AlCdCaSiAs [P3m1] by HSE06 => calculated band gap 0.65 eV